Calculated properties

| Compound | Theory | Smallest bond length between C of the adsorbate and Ru of the surface [Å] | Smallest bond length between H of the adsorbate and Ru of the surface [Å] | Smallest bond length between O of the adsorbate and Ru of the surface [Å] | r_max(C–H), adsorbate-internal bonds [Å] | r(C–C) within the adsorbate [Å] | d_C–O of the adsorbed species [Å] |
|---|---|---|---|---|---|---|---|
| CH3CHOH* on Ru(0001) | rev-vdW-DF2 | 2.15 | 1.95 | 2.23 | 1.16 | 1.52 | 1.48 |